Calculated properties

When La₂Zn₂I (P6̄m2) is calculated with MACE-MPA-0 (machine-learned potential), the elastic constant C44 is 23.78 GPa, the νH is 0.282, the speed of sound (longitudinal, polycrystalline) is 3.370 km s⁻¹, the transverse acoustic velocity vT in polycrystalline form is 1.856 km s⁻¹ and the elastic-constant Debye temperature TD is 200.3 K. When vanadium(IV) selenide (R3m) is calculated with r2SCAN+D3(BJ) (remark: without LO-TO splitting), the highest phonon wavenumber at q = 0 (without LO–TO splitting) is 356 1/cm. When rocksalt titanium monocarbide (uniaxial strain ∥ [001]: +0.75%) is calculated with DFT-PBEsol, the DOS near EF (about ±0.2 eV) is 0.149 states/eV per atom, the isotropically averaged Drude plasma energy is 3.570 eV, the unscreened plasma energy in the basal plane is 3.565 eV, the bare c-axis plasma frequency ωp,c is 3.580 eV, the ρ0λ averaged over transport directions is 23.91 10⁻¹⁶ Ω m² and the basal-plane ρλ is 24.05 10⁻¹⁶ Ω m². We ran GFN1-xTB (tight binding) on ordered PbSe₀.₂Te₀.₈ (C2/m) and found that its compression modulus is 95 GPa. We ran MS-PBEl on Ga₂AlB₂N₅ (Cm) and found that its effective mass of electrons is 0.41 m0. We ran PET-OMAD-S (machine-learned potential) on YIn₂AlN₄ (Pm) (remark: without LO-TO splitting) and found that its highest phonon wavenumber at q = 0 (without LO–TO splitting) is 681 1/cm. When Ag2SrGeCl6 (R3) is calculated with DFT-PBEsol, the static dielectric constant κ is 14.6. We ran DFT-r2SCAN on Cd2AlBiO6 (R3) and found that its mass per unit volume is 7.891 g/cm³, its average distance from each atom to its closest neighbor is 2.001 angstrom, its a is 5.455 angstrom, its length of lattice vector c is 13.64 angstrom and its mean bond length between the Cd site and its 6 nearest neighbours is 2.374 angstrom. We ran DFT-PBEsol on CaGe₄O₉ (C2) (remark: without LO-TO splitting) and found that its highest phonon wavenumber at q = 0 (without LO–TO splitting) is 864 1/cm. We ran DFT (LDA) on In₂B₂P₃Sb (R3m) and found that its DOS near EF (about ±0.2 eV) is 0.033 states/eV per atom. When ZrTa₂Ge₂Si₄ (C222) is calculated with MACE-MPA-0 (machine-learned potential), the mean atomic volume is 15.6 Å³/atom. We ran DFT-PBEsol on Al3N2P (P3m1) and found that its mean atomic volume is 13.2 Å³/atom. We ran DFT-HSE06 on Ni2Al3 (P63/mmc) (remark: doubtful: it includes the strain energy of another functional's geometry) and found that its E_form is -0.37 eV per atom. When Ni2Al3 (δ, P-3m1) is measured, the formation enthalpy is -282.6 kJ/mol. When Rb₂SnCd₂Te₄ (C2/m) is calculated with DFT-PBEsol, the E_form is -0.61 eV per atom. We ran DFT-PBEsol on magnesium hafnate (R3c) and found that its maximum zone-centre phonon frequency ω_max of the modelled cell is 749.2 1/cm. When Au2AgGa2 (P-3m1) is calculated with AM05, the calculated E_gap is 0.00 eV. We ran MACE-MPA-0 (machine-learned potential) on Ba₃SrNi₄Si₄ (I4mm) and found that its E_form is -0.46 eV per atom. When SrMg₂PtGa (I4mm) is calculated with PET-OMAD-S (machine-learned potential), the compression modulus is 52 GPa. When NbWO5 (Amm2) is calculated with HISS+SOC, the calculated E_gap is 0.00 eV. We ran MACE-MPA-0 (machine-learned potential) on ScMnCuPt (F4̄3m) and found that its mean atomic volume is 15.9 Å³/atom. We ran DFT-r2SCAN on V2NbSb (Ama2) and found that its DOS near EF (about ±0.2 eV) is 0.542 states/eV per atom. We ran RPA@r2SCAN on As₂S₂Se (R3̄m) and found that its E_form is -0.08 eV per atom. We ran vdW-DF-cx on RuCu3Ni2 (P3m1) and found that its DOS near EF (about ±0.2 eV) is 1.223 states/eV per atom, its spin polarization around the Fermi energy is -43.73 % and its maximum atom-resolved spin moment is 0.518 μB. When Mg₅ZnSe₂Te₄ (P3m1) is calculated with PBEsol+U, the mean atomic volume is 29.8 Å³/atom.